Simulation summary

At the r²SCAN level, BaLaZrN3 (P21/m) shows a constant-volume specific heat (Cv, 298 K) of 0.312 kJ/(kg K).
At the r²SCAN level, monoclinic LiHo$_3$Ge$_2$O$_8$F$_2$ (C2/c) shows an E$_f$ of -3.18 eV/atom.
According to r²SCAN, Sr2Ni3CuSi2 (P3m1) has a plasma energy ħω_p of 5.2 eV, a r.m.s. band velocity at the Fermi level of 0.67 ×10⁶ m/s, a N(E$_F$) for both spins of 0.43 per eV per atom, an electron–phonon coupling constant λ of 0.27, an electron–phonon transport coupling constant λ$_{tr}$ of 0.28 and a median phonon energy weighted by α_tr²F(ω)/ω of 20 meV.
According to HSE06+SOC, holes in Ba3SnP3 (P21/c) has a maximum power factor per unit relaxation time (PF/τ) at 300 K of 7.8 ×10¹⁰ W/(m K² s), a maximum power factor per unit relaxation time (PF/τ) at 600 K of 17 ×10¹⁰ W/(m K² s) and a maximum power factor per unit relaxation time (PF/τ) at 900 K of 22 ×10¹⁰ W/(m K² s).
According to r²SCAN+U, orthorhombic La$_2$Co$_2$O$_5$ (Pnma) (300 K) has a median free path ℓ of the phonons that carry heat of 16 nm, a thermal-conductivity-weighted median phonon group velocity of 2.1 km/s and a median phonon scattering time for heat-carrying modes of 7.3 ps.
At the r²SCAN level, K2PbP4O12 (I-4) (at 300 K) shows a 50% thermal conductivity accumulation frequency at 100 nm grain size of 41 cm^-1 and a 90% thermal conductivity accumulation frequency at 100 nm grain size of 503 cm^-1.
According to r²SCAN, CsCl-type LaZn (Pm$\bar{3}$m) (remark: has imaginary modes; without LO-TO splitting) has a highest phonon wavenumber at q = 0 (without LO–TO splitting) of 117 cm^-1.
At the r²SCAN and r²SCAN+rVV10 level, orthorhombic La$_4$Bi$_2$S$_9$ (Pnma) shows a high-frequency relative permittivity of 8.54, an ε$_{ion}$ of 17.6, a n of 2.92, a Δn of 0.054, a R (below E$_g$) of 0.240 and an optical polarizability of 63.1 Å³ per formula unit.
According to r²SCAN+SOC, tetragonal Ag(XeF$_2$)$_2$(PF$_6$) (I4/mcm) has an undoped Seebeck coefficient at 900 K in the density-of-states scattering model of 340 uV/K.
According to r²SCAN, MgO (Pm-3m) has a high-frequency relative permittivity of 3.40, an ε$_{ion}$ of 89.2, a n of 1.84, a Δn of 0.000, a R (below E$_g$) of 0.088 and an optical polarizability of 1.91 Å³ per formula unit. In experiments on MgO (Fm-3m), the refractive index is 1.74 (mean index). In experiments on MgO (phase not stated), the electronic permittivity is 2.95 (square of refractive index, labelled sodium D line).
According to HSE06+SOC, valence-band holes in orthorhombic BaYCuTe$_3$ (Cmcm) has a maximum power factor per unit relaxation time (PF/τ) at 300 K of 3.9 ×10¹⁰ W/(m K² s), a maximum power factor per unit relaxation time (PF/τ) at 600 K of 12 ×10¹⁰ W/(m K² s) and a maximum power factor per unit relaxation time (PF/τ) at 900 K of 21 ×10¹⁰ W/(m K² s).
According to r²SCAN, rhombohedral Y$_2$CSe (R$\bar{3}$m) (remark: without LO-TO splitting) has a highest phonon wavenumber at q = 0 (without LO–TO splitting) of 449 cm^-1.
At the HSE06+SOC level, electrons in Cd5OS4 (I-4m2) shows a Seebeck coefficient α for a doping density of 1e+18/cm³ at 600 K of -358 uV/K, a Seebeck coefficient α for a doping density of 1e+19/cm³ at 600 K of -174 uV/K and a Seebeck coefficient α for a doping density of 1e+20/cm³ at 600 K of -54 uV/K.
At the r²SCAN level, Ta3B4 (Immm) shows an a-axis plasma energy of 6.7 eV, a plasma energy ħω_p in the b direction of 6.0 eV and an ω$_p$ (E ∥ c) of 5.7 eV.
According to r²SCAN, X2-Y$_2$SiO$_5$ has an Y root mean square displacement (1D RMSD) at 0 K of 0.036 Å, a Si root mean square displacement (1D RMSD) at 0 K of 0.040 Å and an O root mean square displacement (1D RMSD) at 0 K of 0.057 Å.
According to r²SCAN, hexagonal LaPdP (P6$_3$/mmc) (remark: without LO-TO splitting) has a highest phonon wavenumber at q = 0 (without LO–TO splitting) of 269 cm^-1.
According to r²SCAN+SOC, Hg3CdTe4 (Pmn21) (remark: The undoped crystal's own electrons and holes change the coefficient by 10 μV/K or more up to 10¹⁹ per cm³ at 300 K, up to 10¹⁹ at 600 K and up to 10²⁰ at 900 K, and the second set's often at heavier doping and lower temperature too. Those values, of which some even have their sign reversed, hang on the gap, and on giving electrons and holes the same relaxation time. r2SCAN can close a real gap) has an intrinsic S at 300 K of -79 uV/K, an intrinsic S at 600 K of -74 uV/K and an intrinsic S at 900 K of -70 uV/K.
At the r²SCAN level, arsenopyrite-type FeAsSe (300 K) shows a 50% thermal conductivity accumulation frequency at 100 nm grain size of 119 cm^-1 and a 90% thermal conductivity accumulation frequency at 100 nm grain size of 210 cm^-1.
According to r²SCAN, CuInMo2O8 (C2/c) (at 300 K) has a lattice thermal conductivity κ$_L$ in the a direction of 3.0 W/(m·K), a lattice thermal conductivity along the b axis of 1.9 W/(m·K) and a κ$_{ph}$ ∥ c of 5.1 W/(m·K).
According to r²SCAN+SOC, valence-band holes in cubic Mg$_2$SiO$_4$ (Fd$\bar{3}$m) has a Seebeck coefficient α for a doping density of 1e+18/cm³ at 600 K of 906 uV/K, a Seebeck coefficient α for a doping density of 1e+19/cm³ at 600 K of 708 uV/K, a Seebeck coefficient α for a doping density of 1e+20/cm³ at 600 K of 510 uV/K and a Seebeck coefficient α for a doping density of 1e+21/cm³ at 600 K of 311 uV/K.
At the r²SCAN level, orthorhombic Sc$_3$B$_5$O$_{12}$ (Pmna) shows a shortest B–O distance of 1.40 Å and a shortest Sc–O distance of 2.08 Å.
At the r²SCAN level, orthorhombic Bi$_3$PtO$_7$ (C222$_1$) (remark: has imaginary modes) shows a most negative vibrational frequency of the lattice of -149 cm^-1.
According to r²SCAN, HfS3 (P21/m) has a temperature coefficient of the conduction band edge at 300 K (fixed lattice) of 0.04 meV/K, a zero-point shift ΔE$_{CBM}$ excluding lattice expansion of -10 meV and an electron–phonon renormalisation of the conduction band minimum at 300 K with fixed lattice parameters of -1 meV.
At the r²SCAN level, orthorhombic Sr$_2$Ga$_2$O$_5$ (Pbca) (300 K) shows a cubic force at classical thermal amplitudes (% of harmonic) of 18, a percent of heat-carrying phonon scattering due to four-phonon processes of 12 and a coherence contribution to lattice thermal conductivity in percent of 24.